Computed values

Calculations on the He + As system (two neutral atoms in free space) (state: lowest found, ratio: interaction energy / unscreened nuclear repulsion energy) with scalar-relativistic r2SCAN (remark: not checked against measurements) yield a screening function at an interatomic distance of 0.7 Å of 0.0417, a screening function at an interatomic distance of 0.8 Å of 0.0289, a screening function at an interatomic distance of 0.9 Å of 0.0201, a screening function at an interatomic distance of 1 Å of 0.0141, a screening function at an interatomic distance of 1.1 Å of 0.0102 and a screening function at an interatomic distance of 1.2 Å of 0.00771.